Calculated properties

| Compound | System | Theory | Remark | Result |
|---|---|---|---|---|
| Al2O3 on cation-terminated In0.5Ga0.5As(001) | Ga dangling bond (backed by two As and one O) with Si in place of the Ga (charge +2; 0.9 Å into the In0.5Ga0.5As from the interface; nearest its centre are Si at 0.0 Å, O at 1.6 Å and As at 2.3 Å) in a stack | PBEsol on HSE06 geometries | atoms' shifts narrowly missed their lab check; one small model of the interface; the alloy is an ordered stand-in; includes a wider rearrangement of the stack; the defect has rebonded away from its first site | In 3d ΔBE due to the defect (initial state, single atom, r = 3.9 Å from the defect centre) 0.74 eV; O 1s ΔBE due to the defect (initial state, single atom, r = 3.9 Å from the defect centre) 0.32 eV; O 1s ΔBE due to the defect (initial state, single atom, r = 4.0 Å from the defect centre) 0.35 eV; As 3d ΔBE due to the defect (initial state, single atom, r = 4.1 Å from the defect centre) 0.57 eV; In 3d ΔBE due to the defect (initial state, single atom, r = 4.1 Å from the defect centre) 0.40 eV; O 1s ΔBE due to the defect (initial state, single atom, r = 4.1 Å from the defect centre) 0.36 eV |
| bilayer of a-HfO2 on top of a-InGa3Zn2O8 | Ga vacancy with added H (charge +1; spin moment 1 μB; 1.4 Å into the amorphous InGa3Zn2O8 from the interface; nearest its centre are In at 0.9 Å, O at 1.3 Å and H at 1.9 Å) in a stack | PBEsol on HSE06 geometries | atoms' shifts narrowly missed their lab check; one small model of the interface; includes a wider rearrangement of the stack; atoms move off their sites; the passivant doesn't stay bonded at the defect | In 3d ΔBE due to the defect (initial state, single atom, r = 0.9 Å from the defect centre) 0.06 eV; O 1s ΔBE due to the defect (initial state, single atom, r = 1.3 Å from the defect centre) 1.37 eV; O 1s ΔBE due to the defect (initial state, single atom, r = 2.0 Å from the defect centre) 0.37 eV; defect-induced initial-state O 1s binding-energy shift for one atom 2.4 Å from the defect center (lower-valued of 2 site types at that distance) 0.13 eV; defect-induced initial-state O 1s binding-energy shift for one atom 2.4 Å from the defect center (higher-valued of 2 site types at that distance) 2.81 eV; O 1s ΔBE due to the defect (initial state, single atom, r = 2.5 Å from the defect centre) -0.64 eV |
| amorphous Al2O3 on amorphous InGaZnO4 | interstitial O (charge -2; 6.4 Å into the amorphous InGaZnO4 from the interface; nearest its centre are O at 0.0 Å, Ga at 1.9 Å and In at 2.1 Å) in a stack | PBEsol on HSE06 geometries | atoms' shifts narrowly missed their lab check; one small model of the interface; includes a wider rearrangement of the stack | In 3d ΔBE due to the defect (initial state, single atom, r = 3.1 Å from the defect centre) -0.51 eV; O 1s ΔBE due to the defect (initial state, single atom, r = 3.4 Å from the defect centre) -0.21 eV; In 3d ΔBE due to the defect (initial state, single atom, r = 3.4 Å from the defect centre) -0.37 eV |